We ran r2SCAN+rVV10 on amorphous Ge43Sb20Sn6S31 (remark: a learned potential made the glass) and found that its density is 4.716 g/cm³, its Young's modulus is 41.8 GPa, its mean coordination is 3.22, its mean bond length is 2.534 Å and its formation energy is -0.0546 eV/atom. When amorphous 33.3Ta₂O₅·66.7TiO₂ is calculated with r2SCAN with HSE06's shift (remark: a learned potential made the glass), the calculated Tauc gap is 4.16 eV and the refractive index at 633 nm is 2.276. We ran r2SCAN meta-GGA on amorphous Zr50B28W22 (remark: a learned potential made the glass) and found that its density is 8.785 g/cm³, its mean coordination is 11.5, its mean bond length is 2.868 Å and its formation energy is -0.104 eV/atom. When amorphous Sb40As15Se33S12 is calculated with r2SCAN with HSE06's shift (remark: a learned potential made the glass; this method failed a lab check: Tauc gap, between like materials), the calculated Tauc gap is 0.966 eV. When amorphous Si89Al11 oxynitride with 35% N is calculated with r2SCAN meta-GGA (remark: a learned potential made the glass), the static dielectric constant is 5.68. We ran r2SCAN with HSE06's shift on a-Ge₉Te₈₂Se₉ (remark: a learned potential made the glass) and found that its refractive index at 1550 nm is 4.396. When amorphous 41.7Ta₂O₅·25Bi₂O₃·33.3TiO₂ is calculated with r2SCAN+rVV10 (remark: a learned potential made the glass), the density is 7.528 g/cm³, the Young's modulus is 79.4 GPa, the mean coordination of the cations is 5.69, the mean bond length is 2.070 Å and the formation energy is -2.69 eV/atom. When a-P₅Se₁₀S₈₅ is calculated with r2SCAN+rVV10 (remark: a learned potential made the glass), the density is 2.235 g/cm³, the Young's modulus is 10.1 GPa, the mean coordination is 2.04, the mean bond length is 2.097 Å and the formation energy is 0.0535 eV/atom. When amorphous Ga57Zn34In9 oxide is calculated with r2SCAN meta-GGA (remark: a learned potential made the glass), the static dielectric constant is 12.4. We ran r2SCAN+D3 on a-Si₁₁.₅As₂₄Se₃₆.₈S₂₇.₇ (remark: a learned potential made the glass) and found that its calculated gap without tail states is 2.00 eV. We ran r2SCAN+rVV10 on a-B₂₇C₈N₂₃H₄₂ (at.%, mass density 1.964 g cm⁻³) (remark: a learned potential made the glass) and found that its Young's modulus is 144 GPa, its mean coordination is 3.55, its mean bond length is 1.512 Å, its formation energy is -0.467 eV/atom and its pressure is 8.1 GPa. We ran r2SCAN+rVV10 on amorphous Si56B27K17 oxide (remark: a learned potential made the glass) and found that its mean bond length is 1.930 Å and its formation energy is -2.79 eV/atom. When a-Si₀.₉₅Zr₀.₀₅O₁.₃₃₃N₀.₄₄₄ is calculated with r2SCAN meta-GGA (remark: a learned potential made the glass), the static dielectric constant is 5.23. We ran r2SCAN+rVV10 on amorphous 75SiO₂·15.6K₂O·9.4Na₂O (remark: a learned potential made the glass) and found that its density is 2.288 g/cm³, its Young's modulus is 39.8 GPa, its mean coordination of the cations is 4.77, its mean bond length is 2.168 Å and its formation energy is -2.77 eV/atom. When amorphous C42Si28B20N10 at 2.914 g/cm³ is calculated with r2SCAN+rVV10 (remark: a learned potential made the glass), the Young's modulus is 317 GPa, the mean bond length is 1.749 Å, the formation energy is 0.0504 eV/atom and the pressure is 4.2 GPa. We ran r2SCAN+rVV10 on amorphous Si50K30Na10P10 oxide (remark: a learned potential made the glass) and found that its density is 2.385 g/cm³, its Young's modulus is 36.7 GPa, its mean coordination of the cations is 4.95, its mean bond length is 2.192 Å and its formation energy is -2.73 eV/atom. We ran r2SCAN meta-GGA on a-Si₂₂Te₅₀S₂₈ (remark: a learned potential made the glass) and found that its static dielectric constant is 10.9. We ran r2SCAN with HSE06's shift on amorphous 61SiO₂·39ZnO (remark: a learned potential made the glass) and found that its refractive index at 633 nm is 1.599. When amorphous 69.7SiO₂·9.6La₂O₃·18TiO₂·2.8Y₂O₃ is calculated with r2SCAN with HSE06's shift (remark: a learned potential made the glass), the calculated Tauc gap is 4.45 eV and the refractive index at 633 nm is 1.742. When a-Sn₆Ge₄₄Sb₂₀S₃₀ is calculated with r2SCAN with HSE06's shift (remark: a learned potential made the glass; this method failed a lab check: Tauc gap, between like materials), the calculated Tauc gap is 0.369 eV. We ran r2SCAN with HSE06's shift on a-Si₃₅B₁₁C₄₆H₈ (at.%, mass density 2.698 g cm⁻³) (remark: a learned potential made the glass; this method failed a lab check: refractive index) and found that its refractive index at 633 nm is 2.724. When a-Si₀.₇₁B₀.₂₁Ca₀.₀₈O₁.₃₂N₀.₃₃ is calculated with r2SCAN+rVV10 (remark: a learned potential made the glass), the density is 2.332 g/cm³, the Young's modulus is 74.1 GPa, the mean coordination of the cations is 3.92, the mean bond length is 1.702 Å and the formation energy is -2.48 eV/atom. When a-Sb₄₀Se₄₆S₁₄ is calculated with r2SCAN with HSE06's shift (remark: a learned potential made the glass; this method failed a lab check: Tauc gap, between like materials), the calculated Tauc gap is 1.55 eV. We ran r2SCAN+rVV10 on amorphous Ta58Al34Si8 oxide (remark: a learned potential made the glass) and found that its density is 5.858 g/cm³, its Young's modulus is 89.6 GPa, its mean coordination of the cations is 4.96, its mean bond length is 1.875 Å and its formation energy is -3.06 eV/atom.